Calculated properties

According to rev-vdW-DF2, Ti(CH3C(CH2)CH3)Cl3 adsorbed on Al-terminated γ-TiAl(110) (remark: some starts fell apart, so it may be short-lived) has a longest Ti-Cl bond length in the adsorbate of 2.52 angstrom.